DFT results

CaNiCu2 (R3m) by r2SCAN+rVV10 => average volume per atom 17.2 Å³/atom
diphosphorus trisulfide (P2S3) (No. 14) by PET-OMAD-S+D3(BJ) (machine-learned potential) (remark: doubtful: it relaxed to a cell whose proportions differ from the given one's by over 8%) => average volume per atom 19.1 Å³/atom
Ti2MoZr6N3 (C2/m), -3% uniaxial strain along [010] by r²SCAN => unit-cell parameter a 5.279 Å, unit-cell edge length b 9.776 Å, c-axis lattice parameter 7.821 Å, density 6.494 g cm⁻³, average nearest-neighbor distance 2.127 Å, min. Mo–1NN distance 2.077 Å
Ba4Zn4SiGePb2 (No. 44) by AM05 (remark: doubtful: it includes the strain energy of another functional's geometry) => E_f -0.37 eV per atom
CePt5 (P6/mmm) by PBEsol+SOC => net magnetic moment μ 0.04 μB per atom
PbZnTe2 (lead zinc telluride) (No. 115) by HSE => density 5.895 g cm⁻³, average nearest-neighbor distance 2.855 Å, unit-cell parameter a 4.546 Å, c-axis lattice parameter 14.39 Å, average distance from the Pb site to its 4 nearest neighbors 3.122 Å
intermetallic ScZrAl (No. 129) by DFT-LDA => density of states within about 0.2 eV of the Fermi energy 0.753 states/eV per atom
RbSrH2F (No. 123), at the lattice parameters of RbCaH2F by HSE (remark: without LO-TO splitting) => highest phonon wavenumber at q = 0 (without LO–TO splitting) 1388 cm⁻¹
V2CoC (vanadium cobalt carbide) (No. 160) by r2SCAN-L => calculated band-gap energy 0.00 eV
intermetallic SrMgCuZn (No. 160) by MACE-MPA-0 (machine-learned potential) => c44 13.35 GPa, νH 0.285, longitudinal wave velocity of the polycrystalline aggregate 3.571 km s⁻¹, isotropic aggregate VS 1.957 km s⁻¹, ΘD (elastic) 222.2 K
Ti4AuSiC2 (P-6m2) by r²SCAN => E_f -0.84 eV per atom
CsLaHgBr6 (cesium lanthanum mercury bromide) (No. 149), under an applied pressure of 1 GPa by HSE => average volume per atom 39.9 Å³/atom